DFT results

* ScGaY2N4 (space group P-42m): PBEsol lowest optical phonon at the zone centre (negative if imaginary) 123.2 cm⁻¹
* ZrTa3Si4 (space group Pmm2): MACE-MPA-0 (machine-learned potential) (remark: doubtful: it relaxed to a cell whose proportions differ from the given one's by over 8%) lowest optical phonon at the zone centre (negative if imaginary) -61.87 cm⁻¹
* trigonal Te (space group P3₁21): r²SCAN+D3(BJ)-ATM lowest optical phonon at the zone centre (negative if imaginary) 86.79 cm⁻¹
* tetragonal NbO₆RuSr₂ (space group P4/mmm): MACE-MPA-0 (machine-learned potential) lowest optical phonon at the zone centre (negative if imaginary) 60.55 cm⁻¹
* monoclinic ordered Mg₀.₅Zn₀.₅O (space group Cm), (001) biaxial strain, ε = +1.5%: PBEsol lowest optical phonon at the zone centre (negative if imaginary) 108.1 cm⁻¹, mean electronic relative permittivity 3.771, long-wavelength refractive index (mean over directions) 1.942
* trigonal ordered Ge₀.₂₅Si₀.₇₅ (space group P3m1), (0001) biaxial strain, ε = +1.2%: PET-OMat-S (machine-learned potential) lowest optical phonon at the zone centre (negative if imaginary) 93.33 cm⁻¹
* Ni5CoSi2Ge (space group Amm2): PET-OMat-S (machine-learned potential) lowest optical phonon at the zone centre (negative if imaginary) 134.2 cm⁻¹
* WS2, sheet, +3.2% uniaxial strain in its plane, at right angles to a shortest lattice vector: PET-OMat-S (machine-learned potential) lowest optical phonon at the zone centre (negative if imaginary) 279.0 cm⁻¹
* monoclinic Ge₄O₈SiW (space group P2/m): PET-MAD-S 1.6 (machine-learned potential) lowest optical phonon at the zone centre (negative if imaginary) 91.94 cm⁻¹
* monoclinic GeN₈Si₃Sn₂ (space group Pm): SevenNet-0 (machine-learned potential) lowest optical phonon at the zone centre (negative if imaginary) 75.16 cm⁻¹
* Pb3Cd2S4Se (space group R3m): MACE-MPA-0 (machine-learned potential) lowest optical phonon at the zone centre (negative if imaginary) 27.08 cm⁻¹
* PdMg2 (space group Fm-3m): PBE lowest optical phonon at the zone centre (negative if imaginary) 186.0 cm⁻¹
* orthorhombic MoSi₄V₂Zr (space group Pmm2): PET-OMat-S (machine-learned potential) lowest optical phonon at the zone centre (negative if imaginary) 69.90 cm⁻¹
* hexagonal O₃Y₂ (space group P6/mmm), using the La₂O₃ cell parameters: PBE lowest optical phonon at the zone centre (negative if imaginary) -144.2 cm⁻¹, mean electronic relative permittivity 3.501; vs observed: unstrained O3Y2 (Ia-3): electronic permittivity 3.64
* Sr2ZrTiO6 (space group Amm2), started as Amm2: PBE lowest optical phonon at the zone centre (negative if imaginary) 67.11 cm⁻¹
* delta-AuSn (space group P6₃/mmc): PW91 lowest optical phonon at the zone centre (negative if imaginary) 57.49 cm⁻¹